The recoil ejection of Br from the surface of amorphous HfO2 with 6.7 OH per nm², then with OH replaced by Br at 3.3 per nm² (kick along the outward normal to the Br atom, which has 2 Br-Hf bonds to the surface and lies 2.00 Å below the highest atom, 1.19 nm² cell at 0 K, one trajectory after a recoil of 6.526 eV) was studied in r2SCAN molecular dynamics (remark: a learned potential made the glass), where its peak retarding force on the recoiling bromine atom equals 2.13 eV/Å, its Br rise at F_max equals 0.68 Å, its exit angle relative to the surface normal as the bromine breaks free equals 7 °, its lateral kinetic energy of the Br atom as it clears the surface equals 0.03 eV, its total kinetic energy of the slab atoms at the moment the Br comes clear equals 0.20 eV and its maximum substrate atom displacement at the moment of Br escape equals 0.65 Å.